Computed values

## TiAl3-type Pd3In (I4/mmm), Cu substituting for In, 1 in 8
DFT-PBEsol results
DOS near EF (about ±0.4 eV): 0.750 states/eV per atom

## ordered Zr₀.₅Ti₁.₅N (Amm2), neutral Ti on the Zr site (TiZr), supercell size: 24 atoms
r2SCAN+D3(BJ)-ATM+SOC results
DOS near EF (about ±0.4 eV): 0.491 states/eV per atom

## Hf₂NiSi₂ (C2/m), neutral H interstitial (Hᵢ), supercell size: 30 atoms
EV93 results
remark: doubtful: the average over energy may be far from the value at the Fermi level itself, and can even change the other way
DOS near EF (about ±0.4 eV): 0.468 states/eV per atom

## LaPtInGa₂ (P4/nmm)
DFT-PBEsol results
DOS near EF (about ±0.4 eV): 0.445 states/eV per atom

## Ni₃Cu₃S₈ (R3̄m), neutral Ni interstitial (Niᵢ), supercell size: 28 atoms
mBEEF results
DOS near EF (about ±0.4 eV): 0.628 states/eV per atom

## Ti₆TaAlC₄ (P6̄m2), neutral Ti on the Ta site (TiTa), supercell size: 48 atoms
OFR2 results
DOS near EF (about ±0.4 eV): 0.473 states/eV per atom

## NaLiFe2P2 (P4mm), Se substituting for P (site 2 of 2), 1 in 8
AM05 results
remark: doubtful
DOS near EF (about ±0.4 eV): 0.494 states/eV per atom

## Ti₅ZnAl₂ (C2/m), Pb incorporated on the Al sublattice (PbAl), 1 out of 8
DFT-PBEsol results
remark: doubtful: it relaxed to a cell whose proportions differ from the given one's by over 8%
DOS near EF (about ±0.4 eV): 1.007 states/eV per atom

## L12 TiRh₃, Cr incorporated on the Ti sublattice (CrTi), 1 out of 8
optB86b-vdW results
DOS near EF (about ±0.4 eV): 0.857 states/eV per atom

## hP12-WB₂, Y incorporated on the W sublattice (YW), x_Y = 25%
HISS results
DOS near EF (about ±0.4 eV): 0.205 states/eV per atom

## Pt₂SnSi₂ (P6₃/mmc), Al incorporated on the Sn sublattice (AlSn), 1 out of 8
BLYP results
DOS near EF (about ±0.4 eV): 0.305 states/eV per atom

## rutile IrO₂
DFT-r2SCAN results
DOS near EF (about ±0.4 eV): 0.466 states/eV per atom

## TaNb₆C₃N₄ (Cm)
DFT-HSE06 results
DOS near EF (about ±0.4 eV): 0.380 states/eV per atom

## Ta3MoC2 (P3m1), neutral Mo vacancy, 24-atom cell
DFT-PBEsol results
DOS near EF (about ±0.4 eV): 0.412 states/eV per atom

## AgCu₂I₄ (C2)
DFT-PBEsol results
DOS near EF (about ±0.4 eV): 0.693 states/eV per atom

## Co₇Al (Fm3̄m), Ga incorporated on the Co sublattice (GaCo) (next to 12 Co), 1 out of 28
DFT-HSE06 results
DOS near EF (about ±0.4 eV): 0.269 states/eV per atom
degree of spin polarisation around EF: -10.17 %
maximum spin magnetic moment on a single atom: 1.789 μ_B

## Mn₂ZnGa (P4/mmm), In incorporated on the Ga sublattice (InGa), 1 out of 8
BEEF-vdW results
DOS near EF (about ±0.4 eV): 0.630 states/eV per atom
degree of spin polarisation around EF: -42.00 %
total spin magnetic moment of the cell: 45.83 μ_B
maximum spin magnetic moment on a single atom: 2.940 μ_B

## BaAg₂Bi₂ (P1̄), Zn incorporated on the Ag sublattice (ZnAg) (6-fold site), 1 out of 12
r2SCAN+rVV10+SOC results
DOS near EF (about ±0.4 eV): 0.249 states/eV per atom

## TiV₅Sn₂ (P4̄m2), Ta incorporated on the Ti sublattice (Ta_Ti), 1 out of 4
r2SCAN+SOC results
DOS near EF (about ±0.4 eV): 1.270 states/eV per atom

## V₂Te (P4/nmm)
DFT-r2SCAN results
DOS near EF (about ±0.4 eV): 0.765 states/eV per atom

## Zr₃AlC (Cmcm), neutral C interstitial (Cᵢ), supercell size: 30 atoms
DFT-PBEsol results
DOS near EF (about ±0.4 eV): 0.650 states/eV per atom

## Hf₃Co₄Si₄ (Immm), neutral Co on the Si site (CoSi) (6-fold site), supercell size: 33 atoms
DFT-r2SCAN results
DOS near EF (about ±0.4 eV): 0.691 states/eV per atom

## ScTaGa (P4/nmm), Si substituting for Ga, 1 in 8
HSEsol results
DOS near EF (about ±0.4 eV): 0.398 states/eV per atom

## Ta₇Mo (Cmmm)
AM05 results
DOS near EF (about ±0.4 eV): 1.199 states/eV per atom